Simulation summary

1. Cs₃SrZn₂F₉ (#164): r2SCAN calculated smallest direct band-gap energy Eg,dir 5.68 eV